First-principles data

magnesium zirconium phosphide MgZrP2 (space group R-3m, no. 166) | HSE06 (remark: doubtful: it includes the strain energy of another functional's geometry) | formation energy per atom -1.04 eV atom⁻¹
ZrTa3C4 (space group I4/mmm) | r2SCAN+D3(BJ)-ATM | formation energy per atom -0.84 eV atom⁻¹
InAl5AsSb5 (space group P3m1, no. 156) | PBEsol | formation energy per atom -0.14 eV atom⁻¹
CaFeBiHfO6 (space group R3, no. 146) | PBEsol (remark: not the ground state) | formation energy per atom -2.25 eV atom⁻¹
YPd2Al intermetallic (space group P6_3/mmc, no. 194) | r2SCAN | formation energy per atom -0.98 eV atom⁻¹
cesium lithium scandium chloride Cs2LiScCl6 (space group Fm-3m, no. 225) | HSE06 | formation energy per atom -2.21 eV atom⁻¹
Nb4Rh4Ga2BiSb (space group I-4, no. 82) | PBEsol | formation energy per atom -0.42 eV atom⁻¹
YSi2TaO8 (space group I-4m2, no. 119) | LDA | formation energy per atom -3.39 eV atom⁻¹
MgAg2SiTe4 (space group I-4, no. 82) | r2SCAN+rVV10 | formation energy per atom -0.31 eV atom⁻¹
zirconium gold germanide ZrAuGe2 (space group P4/mmm, no. 123) | HSE06 | formation energy per atom -0.39 eV atom⁻¹
Zr2CO (space group R3m) | PBEsol (remark: doubtful: two programs disagree under PBEsol) | formation energy per atom -1.84 eV atom⁻¹
tungsten titanium molybdenum telluride W2TiMoTe8 (space group P-6m2, no. 187) | rVV10 | formation energy per atom -0.16 eV atom⁻¹
CuAgCdSnSTe3 (space group P1, no. 1) | r2SCAN | formation energy per atom -0.32 eV atom⁻¹
ordered Hf0.5Ti0.5NiSi4 (space group P2/m, no. 10) | r2SCAN | formation energy per atom -0.34 eV atom⁻¹
magnesium zinc selenide MgZn2Se3 (space group P6_3mc, no. 186) | PBEsol | formation energy per atom -0.83 eV atom⁻¹
Mg4STe3 (space group Pmn21) | HSE06 | formation energy per atom -1.16 eV atom⁻¹